Calculated properties

DFT (LDA) run on Ba3MgTa2S9 [P-3m1] (remark: doubtful: the gap is so narrow that the bands may be inverted) finished: direction-averaged hole mass mh (harmonic mean) = 0.556 m₀
DFT-PBEsol run on cubic perovskite BaNbO3 [Pm-3m, no. 221], -1% biaxial strain in the (110) plane finished: theoretical band-gap energy = 0.0 eV
HSE06+D3(BJ) run on Ti4ZrS10 [P-3m1, no. 164] finished: theoretical band-gap energy = 0.8 eV
mBJ run on K2PbAs2 [Ibam, no. 72] finished: theoretical band-gap energy = 1.2 eV
DFT-PBEsol run on CsBe4As3 [P4/mmm, no. 123] finished: CBM effective mass = 0.35 m₀
PET-OMat-S (machine-learned potential) run on UPtPb [P-62m, no. 189] finished: formation enthalpy = -0.2 eV/atom
PET-OMAD-S (machine-learned potential) run on Mg4CuGa [I422, no. 97], +2.4% biaxial strain in the (110) plane, other dimensions held finished: strain energy per atom = 7.419 meV per atom, average in-plane stress (tensile positive) = 2.532 GPa
WC run on CsRbPdH4 [I-4m2, no. 119] finished: theoretical band-gap energy = 2.4 eV